Simulation summary

tetragonal Ba2MnO4 (I4/mmm), Cs incorporated on the Ba sublattice, 1 in 10 by HSE12s (remark: not the ground state) -> near-Fermi-level density of states (DOS, window half-width ≈ 0.4 eV) 0.108 states/eV per atom, spin polarisation of the electronic states near the Fermi level -80.17 %, total magnetization of the cell 16 μB, highest spin moment of any atom 2.812 μB